Simulation summary

| Crystal | System | Method | Result |
|---|---|---|---|
| the first transition state in the aqueous cleavage of the Si-C bond of Si(CH3)3-CH3 (a cluster model of a low-k organosilicate) by water | 3 further explicit waters, in pure water, dissociative path; at this point: Si-C breaks and H transfer | ωB97M-V/SMD//B3LYP-D4 | Wiberg bond order between the central Si and the leaving C 0.27; IAO charge on the central Si atom 1.54 e; IAO charge on the leaving C -0.75 e |
| first transition state in the aqueous cleavage of the Si-C bond of SiF3-CH3 (a cluster model of a low-k organosilicate) by HF2⁻ | 2 further explicit waters, etchant at 1 mol/L, associative path; at this point: Si-F forms and H transfer | ωB97M-V/SMD//B3LYP-D4 | Wiberg bond order between the central Si and the leaving C 0.84; IAO charge on the central Si atom 2.01 e; IAO charge on the leaving C -0.95 e; Wiberg index of the developing Si···F bond 0.07 |
| second transition state in the aqueous cleavage of the Si-C bond of Si(OH)3-CH2OH (a cluster model of a low-k film, as made or after a plasma) by OH⁻ | 3 further explicit waters, etchant at 1 mol/L, associative path; at this point: Si-C breaks and H transfer | ωB97M-V/SMD//B3LYP-D4 | Wiberg bond order between the central Si and the leaving C 0.19; IAO charge on the central Si atom 1.88 e; IAO charge on the leaving C -0.61 e |
| intermediate in the aqueous cleavage of the Si-C bond of Si(OH)3-CH3 (a cluster model of a low-k organosilicate) by two HF | 3 further explicit waters, etchant at 1 mol/L, its parts already together, associative path; at this point: adduct | ωB97M-V/SMD//B3LYP-D4 | Wiberg bond order between the central Si and the leaving C 0.79; IAO charge on the central Si atom 1.82 e; IAO charge on the leaving C -0.92 e; Si–F Wiberg index for the newly created bond 0.45 |
| third transition state in the aqueous cleavage of the Si-C bond of SiF3-CH3 (a cluster model of a low-k organosilicate) by HF2⁻ | 3 further explicit waters, etchant at 1 mol/L, associative path; at this point: Si-C breaks and 2 H transfers | ωB97M-V/SMD//B3LYP-D4 | Wiberg bond order between the central Si and the leaving C 0.39; IAO charge on the central Si atom 1.97 e; IAO charge on the leaving C -0.95 e |
| intermediate in the aqueous cleavage of the Si-C bond of Si(OH)F2-CH3 (a cluster model of a low-k organosilicate) by F⁻ | 3 further explicit waters, etchant at 1 mol/L, associative path; at this point: adduct | ωB97M-V/SMD//B3LYP-D4 | Wiberg bond order between the central Si and the leaving C 0.78; IAO charge on the central Si atom 1.90 e; IAO charge on the leaving C -0.93 e |
| second transition state in the aqueous cleavage of the Si-C bond of SiF3-CH2CH2SiH3 (a cluster model of SiC or SiCO) by water | 3 further explicit waters, in pure water, associative path; at this point: Si-C breaks and 3 H transfers | ωB97M-V/SMD//B3LYP-D4 | Wiberg bond order between the central Si and the leaving C 0.43; IAO charge on the central Si atom 1.98 e; IAO charge on the leaving C -0.68 e |
| first transition state in the aqueous cleavage of the Si-C bond of Si(OH)2F-CH2SiH3 (a cluster model of SiC or SiCO) by F⁻ | 3 further explicit waters, etchant at 1 mol/L, associative path; at this point: Si-F forms | ωB97M-V/SMD//B3LYP-D4 | Wiberg bond order between the central Si and the leaving C 0.76; IAO charge on the central Si atom 1.87 e; IAO charge on the leaving C -1.13 e; Wiberg index of the developing Si···F bond 0.16 |
| second transition state in the aqueous cleavage of the Si-C bond of Si(OH)3-CH3 (a cluster model of a low-k organosilicate) by OH⁻ with N(CH3)4⁺ | 3 further explicit waters, etchant at 1 mol/L, its parts already together, associative path; at this point: Si-C breaks and H transfer | ωB97M-V/SMD//B3LYP-D4 | Wiberg bond order between the central Si and the leaving C 0.18; IAO charge on the central Si atom 1.88 e; IAO charge on the leaving C -1.08 e |
| intermediate in the aqueous cleavage of the Si-C bond of Si(OH)3-CH2OH (a cluster model of a low-k film, as made or after a plasma) by HF | 3 further explicit waters, etchant at 1 mol/L, associative path; at this point: adduct | ωB97M-V/SMD//B3LYP-D4 | Wiberg bond order between the central Si and the leaving C 0.75; IAO charge on the central Si atom 1.82 e; IAO charge on the leaving C -0.48 e; Si–F Wiberg index for the newly created bond 0.51 |
| third transition state in the aqueous cleavage of the Si-C bond of Si(OSiH3)3-CH3 (a cluster model of a low-k organosilicate) by NH2O⁻ | 3 further explicit waters, etchant at 1 mol/L, associative path; at this point: Si-C breaks and H transfer | ωB97M-V/SMD//B3LYP-D4 | Wiberg bond order between the central Si and the leaving C 0.32; IAO charge on the central Si atom 1.74 e; IAO charge on the leaving C -0.93 e |
| second intermediate in the aqueous cleavage of the Si-C bond of SiF3-CH3 (a cluster model of a low-k organosilicate) by NH2O⁻ | 3 further explicit waters, etchant at 1 mol/L, associative path; at this point: adduct | ωB97M-V/SMD//B3LYP-D4 | Wiberg bond order between the central Si and the leaving C 0.71; IAO charge on the central Si atom 1.82 e; IAO charge on the leaving C -0.91 e |